{"formula": "free-standing (01-11) film of 6 cation layers cut from hexagonal (P-3m1) La2O3", "case": "indexing cell 3.9 × 3.9 × 6.1 Å, surface cell 2×1, H2O coverage per face: 8 per 55 Å²", "xc": "r2SCAN+rVV10", "remark": "not checked against measurements", "mean surface M–(μ_3-OH) distance [Å]": 2.50, "average Bader charge on surface OH groups coordinated to 3 metal atoms [e]": -0.74, "mean surface M–(μ_5-OH) distance [Å]": 2.74, "average Bader charge on surface OH groups coordinated to 5 metal atoms [e]": -0.76, "mean Bader charge of surface H2O species with no bonded cation neighbors [e]": -0.02, "mean surface M–(μ_2-H2O) distance [Å]": 2.84}